First-principles data

- AgSbSe (Pnma), (010) surface, 8.6 Å film: r2SCAN avg. NN distance rNN 2.577 Å, height difference between the highest and lowest nuclei in the film 6.668 Å, minimum interatomic distance 2.546 Å
- Ba2Ir3O8 (C2/m), (110) surface, 5.6 Å film: r2SCAN+D3(BJ)-ATM (remark: doubtful: it includes the strain energy of another functional's geometry) surface energy per unit area 0.85 J m-2
- HgZn3S4(11-20) surface (P3m1), 9.6 Å film: r2SCAN+rVV10 ionisation energy 6.11 eV
- Au2In2Bi (Cmc2_1): HSE06 (remark: doubtful: it includes the strain energy of another functional's geometry) formation energy -0.12 eV per atom
- SnGe5Te6 (Pm), neutral V_Te (site 1 of 4), 24-atom cell, from the pure elements: SOGGA11 (remark: doubtful: it includes the strain energy of another functional's geometry) ΔEf 2.13 eV
- ilmenite-type ZnSnO3(10-11) surface (R-3), 13.1 Å film: r2SCAN surface energy per unit area 1.88 J m-2
- Sc4O (C2/c), Mo_Sc (14-fold site), 1 in 24: PBEsol+DMFT maximum dynamically screened moment of a d shell in the paramagnetic state 0.116 μ_B, instantaneous d-shell moment (maximum over sites) 1.818 μ_B
- SnSi4C3Ge2 (Imm2), two-dimensional crystal, 1 layer: rev-vdW-DF2 energy of cleavage 0.29 J m-2
- Mo5CrC6 (Imm2), S_C (next to 1 Cr and 5 Mo), 1 in 12: r2SCAN-L (remark: doubtful: it includes the strain energy of another functional's geometry) substitutional energy 0.23 eV
- TaNb2Mo3(010) surface (Cmmm), 4.6 Å film: HSE06 average DOS within approximately ±0.2 eV of the Fermi level 0.977 states/eV per atom
- Sr2IrNi (R3m), neutral V_Sr (site 2 of 2), 28-atom cell, from the pure elements: r2SCAN ΔEf 2.77 eV
- TlHgAsS3 (Cmce), Cd_Tl, 25% Cd: r2SCAN (remark: doubtful) unit-cell parameter c 16.61 Å